Computed values

Crystal, Symmetry, Case, Theory, Remark, Result
InGaZnO4 in the amorphous state, -, "Zn atom (neighbours O at 1.93, 2.01 and 2.06 Å; H at 1.89 Å; nearest metal In at 2.79 Å; 1.77 Å from the defect) at an O vacancy holding one H (charge 0; as H on metal; the missing O was bonded to 3 In and 1 Zn; nearest metals Zn at 1.8 Å, In at 1.9 Å, In at 2.3 Å, In at 2.3 Å and Ga at 3.5 Å)", DFT (r2SCAN), not checked against measurements; a learned potential made the glass; it may ionize in a larger cell; the isotropic part lacks core polarization; this form is never the stable one in HSE06, isotropic ⁶⁷Zn hyperfine coupling 108 MHz; principal ⁶⁷Zn hyperfine value (smallest in size) 101 MHz; principal ⁶⁷Zn hyperfine value (middle in size) 104 MHz; principal ⁶⁷Zn hyperfine value (largest in size) 118 MHz
"initially bare tetragonal SrTiO3(001), TiO2-ended, after replacing 9.9 O per nm² by S", -, 1.21 nm² cell, r2SCAN+rVV10, "a rebuilt layer, which a real surface needn't reach", highest occupied level of the slab's upper half (relative to vacuum) -6.66 eV; lowest unoccupied level of the slab's upper half (relative to vacuum) -4.66 eV
amorphous In-Zn-O with In:Zn = 1:3, -, "O atom (neighbours Zn at 1.93 Å (which has 4 O), In at 2.07 Å (6 O), In at 2.12 Å (6 O)), sample 5, generated by quenching, no defect introduced, smeared by 1 eV, energy axis anchored to the peak position measured for ZnO", LAK with a full core hole on r2SCAN geometries, such values missed their lab check; a learned potential made the glass, peak energy of the O K-edge absorption (5th of 5 peaks) 545.1 eV
monoclinic HfO2, P21/c, "C on O's site next to S on O's site, charge +1, spin 1/2, on the O site with 3 Hf at a mean 2.08 Å and the O site with 3 Hf at a mean 2.08 Å, about C1 symmetry, nucleus: Hf with 6 O at 2.04 to 2.23 Å and 1 C at 2.37 Å, 2.37 Å from the atom with the most spin", hybrid DFT (HSE06), the isotropic part lacks core polarization, isotropic ¹⁷⁷Hf hyperfine coupling a 65.7 MHz; axial ¹⁷⁷Hf hyperfine coupling b (A∥ = a + 2b) 7.59 MHz